{"formula": "aluminium nitride (AlN)", "sg": "#186", "case": "As substituting for N at a c-type threading screw dislocation (TSD), Burgers vector [0001], line along [0001], lowest core structure found, one defect per 10.0 Å of line", "xc": "r2SCAN", "nearest-neighbor distance of As at the dislocation core, charge state 0 [Å]": 2.47, "Loewdin partial charge of the arsenic atom at the dislocation core, for overall defect charge 0 [e]": -0.30, "distance from the dislocation core center to the most stable site, q = 0 [Å]": 1.7, "Voronoi excess volume, before segregation, of its most favourable core site at charge 0 [%]": 24.5}